{"formula": "SiH2Cl2 adsorbed on Si-terminated MnP-type RhSi(011) (axes b < a < c) precovered with 4.4 PF3 per nm²", "case": "in-plane cell area 1.58 nm²", "xc": "rev-vdW-DF2", "chlorine–silicon bond length in the adsorbate [angstrom]": 2.06, "maximum Si-H bond length within the adsorbate [angstrom]": 1.49}